{"formula": "Na₆VO₅Br", "sg": "F4̄3m, cubic", "xc": "r²SCAN", "enthalpy of formation [eV per atom]": -2.04}
{"formula": "MgIrZnSi", "sg": "P-3m1", "xc": "r²SCAN", "enthalpy of formation [eV per atom]": -0.55}